Computed values

According to r²SCAN+rVV10, a single Mo adatom on the Cu(111) surface whose outermost layer is one-quarter Ga (remark: this method missed its lab check on metal adatoms; the added element's arrangement is assumed) has an adsorption energy from the free atom (negative if bound) of -2.437 eV. At the PBEsol level, a single Ru adatom on Ru(0001) with a quarter monolayer of S (remark: the same calculation in r2SCAN+rVV10 missed its lab check on metal adatoms; functionals disagree on its spin; the added element's arrangement is assumed) shows an adsorption energy from the free atom (negative if bound) of -6.036 eV. At the RPBE level, a single Ru adatom on the Mo(110) surface whose outermost layer is one-quarter W (remark: the same calculation in r2SCAN+rVV10 missed its lab check on metal adatoms; the added element's arrangement is assumed) shows an adsorption energy from the free atom (negative if bound) of -5.928 eV. According to RPBE, a single Al_ad on TiN(111) + 1 ML O (adlayer at the next N lattice positions) (remark: the same calculation in r2SCAN+rVV10 missed its lab check on metal adatoms; an idealized termination) has an adsorption energy from the free atom (negative if bound) of -3.005 eV. At the r²SCAN+rVV10 level, a single Fe adatom on monolayer MoS2 (remark: this method missed its lab check on metal adatoms) shows an adsorption energy from the free atom (negative if bound) of -2.067 eV. At the RPBE level, a single Cu adatom on the W(110) surface whose outermost layer is one-quarter Ru (remark: the same calculation in r2SCAN+rVV10 missed its lab check on metal adatoms; the added element's arrangement is assumed) shows an adsorption energy from the free atom (negative if bound) of -3.040 eV. At the r²SCAN+rVV10 level, a single Al adatom on Al(111) with Zn in a quarter of its top layer (remark: this method missed its lab check on metal adatoms; the added element's arrangement is assumed) shows an adsorption energy from the free atom (negative if bound) of -2.881 eV. At the RPBE level, a single Mo adatom on two layers of pseudomorphic Rh on Ir(111) (remark: the same calculation in r2SCAN+rVV10 missed its lab check on metal adatoms; the added element's arrangement is assumed) shows an adsorption energy from the free atom (negative if bound) of -4.712 eV. According to r²SCAN+rVV10, a lone V ad-atom on Co(0001) (remark: this method missed its lab check on metal adatoms; functionals disagree on its spin) has an adsorption energy from the free atom (negative if bound) of -4.148 eV. At the PBEsol level, a single Ag adatom on bare AlN(10-10) (remark: the same calculation in r2SCAN+rVV10 missed its lab check on metal adatoms) shows an adsorption energy from the free atom (negative if bound) of -1.577 eV. At the PBEsol level, a single Co adatom on one pseudomorphic layer of Mo grown on Ta(110) (remark: the same calculation in r2SCAN+rVV10 missed its lab check on metal adatoms; the added element's arrangement is assumed) shows an adsorption energy from the free atom (negative if bound) of -4.950 eV.